{"formula": "Ru2B3", "sg": "P6_3/mmc, no. 194", "case": "point defect Vac_B⁰ (3-fold site), supercell size: 40 atoms, chemical potential limit: Ru-rich", "xc": "DFT (PBE)", "defect formation energy [eV]": 1.14}
{"formula": "MoTaC2", "sg": "Imm2, no. 44", "xc": "DFT (PBEsol)", "average DOS within approximately ±0.4 eV of the Fermi level [states/eV per atom]": 0.515}
{"formula": "Sn4S7Se", "sg": "Pm", "case": "sheet, 2 layers", "xc": "hybrid DFT (HSE06)", "computed band gap [eV]": 2.04}
{"formula": "orthorhombic platinum silicide", "sg": "Pnma, no. 62", "case": "point defect Al_Si, 12.5% Al-doped", "xc": "LAK", "average DOS within approximately ±0.4 eV of the Fermi level [states/eV per atom]": 0.205}
{"formula": "Ga6Te5Se", "case": "nanosheet", "xc": "DFT (PBE)", "remark": "doubtful", "ionisation energy [eV]": 5.32}
{"formula": "GaIn4Sb3P2", "sg": "Imm2, no. 44", "xc": "DFT (PBEsol)", "E_form [eV atom⁻¹]": -0.12}
{"formula": "WNbSe4", "case": "point defect Bi_Nb in a sheet, 25% Bi-doped", "xc": "WC", "average DOS within approximately ±0.4 eV of the Fermi level [states/eV per atom]": 0.370}
{"formula": "Na2CdSiO4", "sg": "C2221", "case": "Ga substituting for Si, 1 in 4", "xc": "DFT (r2SCAN)", "unit-cell edge length a [Å]": 7.845, "b [Å]": 8.145, "lattice parameter c [Å]": 7.174, "average distance from the impurity site to the 4 nearest atoms [Å]": 1.845, "volume change per atom [%]": 1.358}
{"formula": "In3Ag5", "sg": "P-3m1, no. 164", "case": "point defect Pt_Ag (site 2 of 3), on 1 of 20 sublattice sites", "xc": "DFT (PBE)", "remark": "doubtful", "energy of substitution [eV]": 0.19}
{"formula": "Cr3InO4Cl4", "case": "nanosheet", "xc": "DFT (r2SCAN)", "maximum atom-resolved spin moment [Bohr magnetons]": 2.491}
{"formula": "CrVAs2(0 1 0)", "sg": "Pmc2_1, no. 26", "case": "12.3-Å-thick slab", "xc": "DFT (LDA)", "average DOS within approximately ±0.2 eV of the Fermi level [states/eV per atom]": 0.696}
{"formula": "Ti2CoAuGe2", "sg": "Pmn21", "case": "(100) surface, 3.8 Å film", "xc": "MACE-MPA-0 (machine-learned potential)", "E_surf [J/m²]": 1.39}